Calculated properties

Compound  Space group  Method  Remark  Formation energy from the elements [eV atom⁻¹]
HfZr₂Ru₃Co₃Al₃  No. 44  DFT-LDA  doubtful: it includes the strain energy of another functional's geometry  -0.7
Ge₄P₅N₃  No. 146  PET-OMat-S (machine-learned potential)  -  0.2
In2ScAg2Pd  I4/mmm  LAK  doubtful: it includes the strain energy of another functional's geometry  -0.2
HfTi₅Ga₆  No. 71  SevenNet-0 (machine-learned potential)  -  -0.5
NaSr₄B₃N₆  No. 229  HSE06 hybrid DFT  -  -1.1
Ga3AlN2P2  R3m  DFT (PBEsol)  -  -0.3
U4Co3PtSn2  Amm2  rVV10  doubtful  -0.4
BiAs₃S₆  No. 11  N12  doubtful: it includes the strain energy of another functional's geometry  -0.1